Computed values

Crystal & Symmetry & System & Method & Remark & Result \\
\hline
Bi2 Ca4 O1 & I4/mmm & under +6.75% shear between [001] and [110] & DFT (r2SCAN) & - & strain-induced change in total energy 10.85 meV atom⁻¹; τ$_{shear}$ 1.966 GPa \\
cassiterite (stannic oxide) & - & biaxial ε$_{∥}$ = +1.5%, (100) plane & DFT (r2SCAN) & - & strain-induced change in total energy 4.630 meV atom⁻¹; mean in-plane stress (negative in compression) 4.208 GPa \\
dinickel boride (Ni$_{2}$B) & I4/mcm & biaxial ε$_{∥}$ = +1%, (001) plane & PET-MAD-S 1.6 (machine-learned potential) & - & strain-induced change in total energy 1.984 meV atom⁻¹; mean in-plane stress (negative in compression) 3.726 GPa \\
F6 Mo1 Sr1 & I4/m & uniaxial strain ∥ [110]: -1% & DFT (r2SCAN) & doubtful: the cells may differ in a second way, such as a distortion that only some of them made, so their differences needn't come from the stated change & strain-induced change in total energy -17.80 meV atom⁻¹ \\
gallium antimonide (GaSb) & - & ε$_{biax}$ = +3% in the (110) plane, all other strains zero & r2SCAN+D4 & - & strain-induced change in total energy 20.33 meV atom⁻¹; mean in-plane stress (negative in compression) 3.511 GPa \\
SiGe & Imm2 & -2.4% biaxial strain in the (001) plane, other dimensions held & DFT (r2SCAN) & - & strain-induced change in total energy 16.93 meV atom⁻¹; mean in-plane stress (negative in compression) -5.125 GPa \\
indium(III) sulfide (In$_{2}$S$_{3}$) & C2/m & biaxial ε$_{∥}$ = +2%, (001) plane & PET-OMat-S+D3(BJ) (machine-learned potential) & - & strain-induced change in total energy 5.579 meV atom⁻¹; mean in-plane stress (negative in compression) 1.901 GPa \\
Al1 Ga1 In1 P3 & P3m1 & biaxial ε$_{∥}$ = +0.5%, (0001) plane & GFN1-xTB (tight binding) & - & strain-induced change in total energy 0.469 meV atom⁻¹; mean in-plane stress (negative in compression) 0.650 GPa \\
As2 Fe1 O1 & Pmc2$_{1}$ & under uniaxial strain of -3.6% in the [100] direction, other dimensions fixed & r2SCAN+D3(BJ) & doubtful: two programs disagree under rVV10 & strain-induced change in total energy 11.85 meV atom⁻¹ \\
Al2 As1 Sb1 & P3m1 & biaxial ε$_{∥}$ = -1%, (0001) plane & TM & - & strain-induced change in total energy 2.264 meV atom⁻¹; mean in-plane stress (negative in compression) -1.428 GPa \\
Ge2 Se1 Te1 & R3m & uniaxial strain ∥ [1$\bar{1}$00]: +3% & DFT-LDA & - & strain-induced change in total energy 4.130 meV atom⁻¹; uniaxial stress (tension positive) 1.789 GPa \\
copper indium telluride (CuInTe$_{2}$) & I$\bar{4}$2d & under +1.8% shear between [110] and [001] & CHGNet 0.3.0 (machine-learned potential) & - & strain-induced change in total energy 0.086 meV atom⁻¹; τ$_{shear}$ 0.049 GPa \\
Cu3N & Pm-3m & +2.4% biaxial strain in the (110) plane & MACE-MPA-0 (machine-learned potential) & - & strain-induced change in total energy 7.139 meV atom⁻¹; mean in-plane stress (negative in compression) 3.406 GPa \\
4H-silicon carbide & - & biaxial ε$_{∥}$ = -1.2%, (0001) plane & GFN1-xTB (tight binding) & - & strain-induced change in total energy 5.102 meV atom⁻¹; mean in-plane stress (negative in compression) -6.136 GPa \\
Rb2Li2CaZnSe4 & C222 & +3.38% shear strain between [010] and [001] & DFT (PBEsol) & - & strain-induced change in total energy 0.582 meV atom⁻¹; τ$_{shear}$ 0.208 GPa \\
orthorhombic LaGaO3 & Pnma & -1.5% biaxial strain in the (001) plane & DFT (PBEsol) & - & strain-induced change in total energy 4.359 meV atom⁻¹; mean in-plane stress (negative in compression) -4.058 GPa \\
Ni3ZnC & Pm-3m & +1.6% biaxial strain in the (001) plane & CHGNet 0.3.0 (machine-learned potential) & - & strain-induced change in total energy 4.894 meV atom⁻¹; mean in-plane stress (negative in compression) 4.329 GPa \\
kesterite MgCu$_{2}$SnSe$_{4}$ & - & under +4.5% shear between [110] and [001] & PBEsol+D3 & - & strain-induced change in total energy 4.281 meV atom⁻¹; τ$_{shear}$ 1.337 GPa \\
Ca1 O4 Sr3 & Pm$\bar{3}$m & uniaxial strain ∥ [001]: +1% & DFT (r2SCAN) & - & strain-induced change in total energy 0.657 meV atom⁻¹; uniaxial stress (tension positive) 1.629 GPa \\
ScGaAlN3 & I4mm & +0.8% uniaxial strain along [001] & PET-OMat-S (machine-learned potential) & - & strain-induced change in total energy 0.462 meV atom⁻¹; uniaxial stress (tension positive) 1.796 GPa \\
B4 Ga3 P7 & I$\bar{4}$m2 & ε$_{biax}$ = -3% in the (100) plane, all other strains zero & DFT (r2SCAN) & - & strain-induced change in total energy 29.52 meV atom⁻¹; mean in-plane stress (negative in compression) -11.15 GPa \\
Al1 Ga2 P2 Sb1 & Cm & biaxial ε$_{∥}$ = +2%, (100) plane & AM05 & - & strain-induced change in total energy 8.344 meV atom⁻¹; mean in-plane stress (negative in compression) 2.880 GPa \\
Au3VSe4 & P-43m & +0.75% biaxial strain in the (110) plane & WC & - & strain-induced change in total energy 0.457 meV atom⁻¹; mean in-plane stress (negative in compression) 0.402 GPa \\
2H-tungsten diselenide & - & uniaxial strain ∥ [11$\bar{2}$0]: -1.5% & GFN1-xTB (tight binding) & - & strain-induced change in total energy 2.462 meV atom⁻¹; uniaxial stress (tension positive) -2.856 GPa \\